HSE predicts that Ag on Zn's site next to a vacancy of Zn in zinc-blende ZnS (space group F-43m) (in its lowest form at each charge) (remark: the pair may not be bound; not checked against measurements) has a CTL (-2/-3) referenced to the valence band edge, cell volume changed hydrostatically by -1.5% of 1.904 eV, a CTL (-2/-3) referenced to the valence band edge, cell volume changed hydrostatically by +1.5% of 1.884 eV, a thermodynamic transition level -2/-3 above the valence band edge for -2% biaxial strain on (001), in the most stable defect orientation of 1.892 eV, a thermodynamic transition level -2/-3 above the valence band edge for +2% biaxial strain on (001), in the most stable defect orientation of 1.803 eV, a (-2/-3) charge transition level above the VBM at -1% strain under uniaxial stress along [110], most favorable defect orientation of 1.885 eV and a (-2/-3) charge transition level above the VBM at +1% strain under uniaxial stress along [110], most favorable defect orientation of 1.871 eV.
r2SCAN molecular dynamics gives one impact of a neutral 50 eV Ar atom on fluorinated monoclinic HfO2(-111), with 18.3 F per nm² (incident along the normal, aimed at a point 0.1 Å from the highest Hf atom, on a line that passes 0.54 Å from F 1.8 Å above the top and 0.10 Å from Hf at the top, slab at 0 K, depths below the host's highest atom, negative above it) (remark: the total energy wasn't well conserved; one trajectory, not a mean) a slab kinetic energy at 192.4 fs of 9.70 eV and a slab kinetic energy at 528 fs of 6.20 eV.
r²SCAN gives dissolved Au in TiB2 (space group P6/mmm) (rich limits set by the pure elements or spontaneous vacancies, ignoring other compounds) (remark: not checked against measurements; may not be converged with the cell's size; this route is in doubt) a Ti-rich equilibrium activation enthalpy of interstitial diffusion, with its most stable site as the zero of energy of 9.11 eV and a B-rich equilibrium activation enthalpy of interstitial diffusion, with its most stable site as the zero of energy of 9.89 eV.
PBEsol on r2SCAN geometries gives magnesium diffusion via vacancies in cubic HfC (space group Fm-3m) (on Hf's site, paired with a vacancy of Hf) (remark: not checked against measurements) a solute–vacancy binding energy (positive = attractive) of 1.59 eV.
HSE predicts that interstitial O near the interface of amorphous ZrO2 on amorphous SiO2 (0.4 Å into the amorphous ZrO2 from interface 1, bonded to 1 O + 1 Zr at charge +2, bonded to 1 Si + 1 Zr at charge -2) (remark: one site in one model) has a net spin polarization N↑ − N↓ in charge state 0 of 0.00 μ_B, a d_min of the O atom (bond to O, q = 0) of 1.441 Å and an atomic charge of O in the intrinsic atomic orbital basis, charge state 0 of -0.39 e.
rev-vdW-DF2 with spin-orbit coupling gives a parallel-oriented AlSe-on-PtSe2 heterobilayer (GaSe-type AlSe), AbC-BccB (sites lettered from the bottom, anions in capitals, strained to a common lattice) (remark: not checked against measurements) an energy of the top of the valence band measured from the vacuum level on the upper side, at 0.25 of the distance from Γ to K of -5.463 eV, a contribution of layer 1 from the bottom to the valence band maximum of 76 %, a contribution of layer 2 from the bottom to the valence band maximum of 24 %, a conduction band minimum (CBM) relative to the top-side vacuum level, at 0.48 of the way from Γ to M of -4.373 eV, a CBM weight on layer 1 from the bottom of 96 % and a CBM weight on layer 2 from the bottom of 4 %.
HSE06 on r2SCAN geometries predicts that a Ga atom (neighbours O at 1.86, 1.86 and 1.89 Å; H at 1.69 Å; nearest metal Zn at 2.82 Å; 1.69 Å from the defect) at an O vacancy holding one H (charge 0; as H on metal; the missing O was bonded to 1 Ga and 2 Zn; nearest metals Ga at 1.7 Å, Zn at 2.0 Å, Zn at 2.1 Å, Ga at 2.9 Å and Zn at 3.3 Å) in amorphous Ga-Zn-O with Ga:Zn = 1:1 (remark: not checked against measurements; a learned potential made the glass; it may ionize in a larger cell; this method's Ga and In couplings were 30 to 70% too small in two measured radicals; the isotropic part lacks core polarization; this form is never the stable one in HSE06) has an a_iso for ⁶⁹Ga of 75.0 MHz, a gallium-69 principal hyperfine value of least magnitude of 57.0 MHz, a principal ⁶⁹Ga HFCC (middle in magnitude) of 64.0 MHz and a ⁶⁹Ga hyperfine tensor eigenvalue of greatest magnitude of 105 MHz.
GGA-PBEsol gives the band of the antisymmetric N-C stretch of CH3 bonded to N (the highest in wavenumber of 3 such; one mode per cell) at the reacting site after the step HfCp(NMe2)3 → Hf(C5H5)(NMe2)2* + NMe2* on clean (100) face of silicon with p(2×2)-ordered buckled dimers (1.2 nm² cell) (remark: not checked against measurements; the product may have lower forms) an integrated IR absorption intensity per cell, polarised along the surface normal of 2.1 km/mol.
r2SCAN-D4//ωB97X-D3(BJ) gives the gas-phase oxidative addition Ir(CH2CHCH2)(CO)3 + CH3CH2I → Ir(CH2CHCH2)(C2H5)I(CO)3 (remark: the same calculation in ωB97M-V missed its lab check on activation energies; backside and radical paths weren't searched) a singlet TS enthalpy relative to isolated reactants (T = 298 K) of 150.7 kJ/mol.
HSE06 ΔSCF on r2SCAN+rVV10 geometries predicts that a surface Al atom (bonded to H and 3 N; 0.1 Å above the adsorbate-free surface's top heavy atom) beside reacted SiH3(NiPr2) (split into C6H16NSi (on Al and N) and H (on Al)) on clean AlN(10-10) slab (coverage 1.08 per nm²) (remark: its lab check passed, but had no case like this; its calibration, in a metal, may not carry over; other products may be lower) has an Al 2p3/2 core-level binding energy (CLBE, from the surface's pre-adsorption vacuum level, aligned to one measured peak) of 77.98 eV.
HSE06 (relaxed in HSE06) gives Cl on O's site in amorphous In-Ga-Zn oxide (In:Ga:Zn = 1:2:1) (at an O site originally bonded to Ga at 1.95 Å, Ga at 1.98 Å, Zn at 2.03 Å, In at 2.16 Å) (remark: a learned potential made the glass; not checked against measurements; one site in one model; may include the glass's own relaxation) a Fermi level, counted upwards from the conduction band minimum, at which the ion takes two electrons and parts into a neutral O vacancy and a distant ion (charge +1) of 0.43 eV.
HSE06 on r2SCAN geometries gives an O atom (bonded to 2 In and 1 Ga; 2.51 Å from the defect) at interstitial H (charge +1; as a hydroxyl; nearest metals Ga at 2.4 Å, Ga at 2.7 Å, Ga at 2.7 Å, Ga at 3.4 Å and In at 3.5 Å) in non-crystalline In–Ga–Zn oxide with [In]:[Ga]:[Zn] = 2:3:1 (remark: such values missed their lab check; a learned potential made the glass) a NQCC C_Q for ¹⁷O of 6.63 MHz.